{"compound": "a-SiO2 slab with 4.1 surface OH per nm²", "system": "reaction MoF6 → MoF5* + F* at a full inhibitor layer of butylphosphonic acid (bound by BuPO3H2 + OH* → PC4H10O3* + H2O; 3.4 per nm²), 1.45 nm² supercell, gas pressure 10 Pa", "method": "transition-state theory on optB88-vdW//r²SCAN+rVV10", "remark": "not checked against measurements; an unconfirmed saddle; one patch of a glass that a learned potential made; the slab has a lower form; with estimated vibrations", "lg(k/s⁻¹) for the reaction starting from the adsorbed state, 400 °C": -0.4}